AlH2(CH3) adsorbed on Al/Sc-terminated Al3Sc(111) by rev-vdW-DF2 (remark: some starts fell apart, so it may be short-lived) -> minimum Al(ads)-Al(surf) bond distance 2.66 Å, shortest Al–Sc bond length between adsorbate and surface 2.69 Å, shortest H–Sc bond length between adsorbate and surface 2.05 Å, shortest H–Al bond length between adsorbate and surface 1.86 Å, intra-adsorbate Al–C bond length 1.95 Å, intra-adsorbate C–H bond length 1.10 Å